{"compound": "monoclinic Fe2P2O7", "space_group": "C2/m, no. 12", "system": "(010) slab, 11.9 Å slab", "method": "r2SCAN", "largest local magnetic moment (spin contribution) [μB]": 3.485}
{"compound": "trigonal Tl2CrF6", "space_group": "P-3m1, no. 164", "system": "(11-20) slab, 8.7 Å slab", "method": "PBEsol", "average DOS within approximately ±0.2 eV of the Fermi level [states/eV per atom]": 0.759, "spin polarization around the Fermi energy [%]": 100, "largest local magnetic moment (spin contribution) [μB]": 1.831}
{"compound": "tetragonal CuAl5", "space_group": "P4/mmm, no. 123", "system": "(101) slab, 8.2 Å slab", "method": "LDA", "remark": "doubtful: it includes the strain energy of another functional's geometry", "surface formation energy [J/m²]": 1.19}
{"compound": "orthorhombic ordered CdSe0.25Te0.75", "space_group": "Amm2, no. 38", "method": "r2SCAN", "volume [Å³ per atom]": 33.6}
{"compound": "Rh2O3(II)-type Fe2O3", "space_group": "Pbcn, no. 60", "system": "(100) slab, 10.3 Å slab", "experimental value": "Fe2O3 (α, R-3c): electron affinity = 4.5 eV", "method": "HSE06", "remark": "doubtful", "electron affinity [eV]": 4.86}
{"compound": "orthorhombic Zr3Fe", "space_group": "Cmcm, no. 63", "system": "(100) slab, 4.9 Å slab", "method": "r2SCAN", "net magnetization [μB per atom]": 0.21}
{"compound": "orthorhombic Al7BSb8", "space_group": "Imm2, no. 44", "method": "r2SCAN", "volume [Å³ per atom]": 29.5}
{"compound": "orthorhombic CdZn4S3Te2", "space_group": "Imm2, no. 44", "system": "(100) slab, 8.1 Å slab", "method": "PBEsol", "ionization potential [eV]": 5.28}
{"compound": "tetragonal Rh2Pt", "space_group": "I4/mmm, no. 139", "method": "v2-sregTM", "average DOS within approximately ±0.2 eV of the Fermi level [states/eV per atom]": 1.559, "mean carrier speed at the Fermi energy [10⁵ m/s]": 4.276}
{"compound": "tetragonal ScVAu4", "space_group": "P4/mmm, no. 123", "system": "(101) slab, 12.8 Å slab", "method": "r2SCAN", "work function Φ [eV]": 4.71}
{"compound": "trigonal Ba2SeH2", "space_group": "P-3m1, no. 164", "system": "(10-11) slab, 17.3 Å slab", "method": "HSE06", "calculated lowest direct bandgap [eV]": 2.746}
{"compound": "monoclinic CaMnGe2O7", "space_group": "C2, no. 5", "method": "BEEF-vdW", "largest local magnetic moment (spin contribution) [μB]": 2.700}
{"compound": "monoclinic K2PtAs2", "space_group": "C2/c, no. 15", "system": "neutral Pt vacancy (VPt), cell size N_atoms = 30", "method": "PBE0", "calculated largest eigenvalue gap in the neighborhood of the Fermi level [eV]": 2.292, "calculated energy of the lowest unoccupied state relative to the highest occupied state [eV]": 2.292}
{"compound": "orthorhombic GaB2As2Sb", "space_group": "Imm2, no. 44", "method": "r2SCAN", "volume [Å³ per atom]": 17.8}
{"compound": "rhombohedral InBiO2", "space_group": "R-3m, no. 166", "method": "HSE06", "average DOS within approximately ±0.4 eV of the Fermi level [states/eV per atom]": 0.112}
{"compound": "tetragonal ZrTa4", "space_group": "I4/m, no. 87", "system": "Nb atom occupying a Ta lattice site (NbTa), 1 out of 20", "method": "PBEsol", "energy of substitution [eV]": -0.07}
{"compound": "orthorhombic ScAlTa2O8", "space_group": "Cmmm, no. 65", "system": "(010) slab, 10.1 Å slab", "method": "HSE06", "calculated electronic band gap [eV]": 3.72}
{"compound": "BaAg2Ga3", "space_group": "P6/mmm", "method": "HSE06", "compression modulus [GPa]": 56}
{"compound": "rhombohedral LiNbF6", "space_group": "R-3, no. 148", "system": "O atom occupying a F lattice site (OF), 16.7% O substitution", "method": "PBEsol", "lattice parameter along the a axis [angstrom]": 5.512, "cell parameter along the c axis [angstrom]": 13.48, "mean distance between the dopant and its 2 nearest neighbours [angstrom]": 2.017, "ΔV_atom/V_atom [%]": -0.382}
{"compound": "monoclinic Zr8CN2", "space_group": "C2/m, no. 12", "method": "r2SCAN", "shortest interatomic distance [angstrom]": 2.204}
{"compound": "triclinic CdHg5S6", "space_group": "P1, no. 1", "system": "neutral Hg vacancy (VHg) (site 3 of 3), cell size N_atoms = 24", "method": "PBEsol+D3(BJ)", "total magnetization of the cell [μB]": 0.000, "largest local magnetic moment (spin contribution) [μB]": 0.000}
{"compound": "trigonal InSnSe3", "space_group": "P-31m, no. 162", "system": "two-dimensional (2D) nanosheet, 1-layer slab", "method": "PBEsol+D3(BJ)", "electron affinity [eV]": 4.65}
{"compound": "rhombohedral Pt2NiIn4", "space_group": "R-3m, no. 166", "system": "(10-11) slab, 10.9 Å slab", "method": "BEEF-vdW", "average DOS within approximately ±0.2 eV of the Fermi level [states/eV per atom]": 0.522}
{"compound": "monoclinic KZrO3", "space_group": "C2/m, no. 12", "method": "TASK", "remark": "doubtful", "harmonic average of the effective mass of holes over crystal directions [mₑ]": 3.192}